Calculations on anti-NiAs-type niobium mononitride (uniaxial strain ∥ [1-100]: -1.5%) with PBEsol yield a softest optical mode frequency at q = 0 (negative if unstable) of 177.6 cm⁻¹.